Calculated properties

Crystal  Symmetry  System  Functional  Remark  Result
NiAl  Pm-3m  isolated 0.61 nm thick (110) slab, 3 atomic layers thick, top surface covered by an ordered hydrogen overlayer at 8.6 atoms nm⁻², T = 300 K, current ∥ [001]  DFT-r2SCAN  not checked against measurements  ballistic conductance per width 6.74 G₀/nm; ballistic conductance per cross-sectional area 0.860 ×10¹⁵ S/m²; ratio to the bulk's ballistic conductance per area 0.871; ratio to the bulk's conductivity (at the same constant relaxation time) 0.669; ratio to the clean film's ballistic conductance (along the same crystal direction) 0.724
SiH3OC(CF3)(CHC(CF3)(O)) on Rh(211)  -  -  rev-vdW-DF2  some starts fell apart, so it may be short-lived  longest C-F bond length within the adsorbate 1.37 Å